Simulation summary

Q: What does DFT (r2SCAN) give for Cu substituting for Si at the coincidence interface of tetragonal WSi2(110) with Ta-terminated WC-type TaN(0001) (most stable site, one solute atom per 0.71 nm², matched at 4:9 surface cells, rotated by 0.2°, TaN strained by 3.1% and 2.3%) (remark: an idealized interface, with no sites tried inside the TaN)?
A: The nearest Si neighbour distance from the Cu solute is 2.39 angstrom, the nearest Ta neighbour distance from the Cu solute is 2.67 angstrom, the nearest W neighbour distance from the Cu solute is 2.72 angstrom, the Bader charge of the Cu solute is -0.32 e, the local magnetic moment of the Cu solute from Hirshfeld analysis is 0.00 μ_B and the V_Voronoi of the Cu solute is 14.1 Å3.

Task: estimate the DFT (r2SCAN) result for Cu substituting for Si at the coincidence interface of tetragonal MoSi2(110) with Si-terminated 3C-SiC(111) (most stable site, one solute atom per 0.71 nm², matched at 4:9 surface cells, rotated by 0.1°, SiC strained by -2% and -2.3%) (remark: an idealized interface, with no sites tried inside the SiC).
Answer: nearest Si neighbour distance from the Cu solute 2.37 angstrom, nearest Mo neighbour distance from the Cu solute 2.57 angstrom, Bader charge of the Cu solute -0.26 e, local magnetic moment of the Cu solute from Hirshfeld analysis 0.00 μ_B and V_Voronoi of the Cu solute 14.3 Å3